compound, case, theory, remark, result
a-GaZnO (Ga:Zn = 2:1), "Ga atom (neighbours O at 1.84, 1.86 and 1.87 Å; H at 1.60 Å; nearest metal Zn at 3.06 Å; 1.6 Å from the defect) at an O vacancy holding one H (charge 0; as H on metal; the missing O was bonded to 2 Ga and 1 Zn; nearest metals Ga at 1.8 Å, Ga at 2.0 Å, Zn at 2.4 Å, Ga at 3.6 Å and Ga at 3.6 Å)", r²SCAN, a learned potential made the glass; it may ionize in a larger cell; this form is never the stable one in HSE06, net s spin on the atom (in its PAW sphere) 0.035 electrons; net p spin on the atom (in its PAW sphere) 0.032 electrons; net d spin on the atom (in its PAW sphere) 0.002 electrons
a-InZnO (In:Zn = 1:1), "O atom (neighbours Zn at 2.00 Å (which has 4 O), In at 2.05 Å (3 O), In at 2.18 Å (6 O), In at 2.26 Å (6 O); 3.74 Å from the defect) at an O vacancy holding one H (charge 0; as H on metal; the missing O was bonded to 2 In and 1 Zn; nearest metals Zn at 1.9 Å, In at 2.1 Å, In at 2.9 Å, In at 3.2 Å and In at 3.4 Å)", r²SCAN, a learned potential made the glass; it may ionize in a larger cell; this form is never the stable one in HSE06, net s spin on the atom (in its PAW sphere) 0.004 electrons; net p spin on the atom (in its PAW sphere) 0.041 electrons